DFT results

crystal & space group & functional & remark & formation energy per atom [eV/atom] \\
\hline
HfLi3CuZn & R3m & RPA@r²SCAN & - & 0.1 \\
Na3LuBr6 & R3 & HSE & - & -1.9 \\
Pd$_{7}$Te & #225 & HSE & doubtful: it includes the strain energy of another functional's geometry & -0.2 \\
AgSbAsF$_{12}$ & #1 & BEEF-vdW & - & -2.0 \\
LaScCu2O2Te2 & P4mm, No. 99 & r²SCAN & - & -1.9 \\
AlGe & P-1 & r²SCAN & - & 0.0 \\
Ba4H4IBr3 & I4mm & r²SCAN & - & -1.7 \\
CuAgIn & Cc & WC & - & 0.0 \\
MnRhPtSn & #216 & HSE & - & -0.7 \\
Ta4TeSe7 & P3m1 & LDA & doubtful: it includes the strain energy of another functional's geometry & -0.7 \\
Mg3SSe2 & P3m1 & LDA & - & -1.3 \\
FeGa2Se4 & I-42m & r²SCAN & - & -0.6 \\
LaCoNiGa$_{5}$ & #44 & WC & doubtful: it includes the strain energy of another functional's geometry & -0.5 \\
Au$_{3}$N & #221 & HSE & - & 0.9 \\
Hf$_{2}$AuB$_{2}$ & #65 & rev-vdW-DF2 & doubtful: it includes the strain energy of another functional's geometry & -0.8 \\
CaMgPtGaO$_{6}$ & #146 & MACE-MPA-0 (machine-learned potential) & - & -1.9 \\
NbV5Sn2 & P-4m2 & GGA-PBEsol & - & -0.1 \\
In4Al3PAs6 & R3m & TM & - & -0.2 \\
InGa$_{3}$P$_{3}$As & #160 & LDA & doubtful: it includes the strain energy of another functional's geometry & -0.3 \\
InSc$_{3}$N$_{2}$As$_{2}$ & #156 & HSE & - & -0.8 \\
Ti$_{4}$BC$_{3}$ & #8 & GGA-PBEsol & - & -0.6 \\
MgCd$_{2}$HgTe$_{4}$ & #156 & PET-MAD-S 1.6+D3(BJ) (machine-learned potential) & - & -0.6 \\
Lu$_{2}$NbBiO$_{8}$ & #5 & SevenNet-0 (machine-learned potential) & - & -2.6 \\
ordered Mo$_{0.5}$W$_{0.5}$C & #194 & LDA & - & -0.1 \\